formula & space group & system & method & density of states within about 0.2 eV of the Fermi energy [states/eV per atom] & ⟨v_F⟩ [10⁵ m/s] \\
\hline
tetragonal HfTiMnCo & P4mm & - & r²SCAN+rVV10 & 0.430 & 3.136 \\
CaHfPt2 & P4/mmm & on the lattice of CaHfNi2 & r²SCAN+rVV10 & 0.442 & 7.069 \\